{"compound": "Bi2Hf3Rh2", "space_group": "#139", "method": "r2SCAN", "E_form [eV/atom]": -0.57}
{"compound": "Al7Ga2Mn8Sn", "space_group": "#129", "method": "r2SCAN", "E_form [eV/atom]": -0.26}